Simulation summary

compound	symmetry	system	method	remark	highest stable charge q [e]	lowest charge state that is stable [e]
triclinic ordered GeSe0.25S0.75	P-1	Cu on the Ge site, ordered alloy, host site 2i (neighbors: 2 × S, 1 × Se, ⟨d⟩ = 2.48 Å)	DD-RSH-CAM	this method missed its lab check	0.00	-1